First-principles data

amorphous-phase SnO2, reaction Sn-O + H2O → Sn-OH + H-O of one molecule with one Sn-O bond, in the product state for one representative 2.05 Å Sn–O bond, attacked Sn initially coordinated by 6 O, leaving O by 3 Sn at 102° and 130° to that bond; r2SCAN+rVV10 (remark: a learned potential made the glass; other bonds change too; the attacked bond doesn't fully break); Bader effective charge of the Sn being attacked 2.59 e; Bader charge on the leaving O atom -1.31 e; Bader effective charge of the O atom originating from the molecule -1.30 e; Bader charge of the transferred hydrogen 0.66 e
amorphous-phase ZnSnO3, reaction Sn-O + HF → Sn-F + H-O of one molecule with one Sn-O bond, representative site with a 2.08 Å Sn–O bond, target Sn bound to 6 O, leaving O bound to 2 Zn and 2 Sn inclined at 100°, 102° and 129° to the bond, post-reaction; r2SCAN+rVV10 (remark: a learned potential made the glass; other bonds change too; the molecule falls apart with no barrier; the attacked bond doesn't fully break); Bader effective charge of the Sn being attacked 2.55 e; Bader charge on the leaving O atom -1.26 e; Bader effective charge of the F atom originating from the molecule -0.80 e; Bader charge of the transferred hydrogen 0.62 e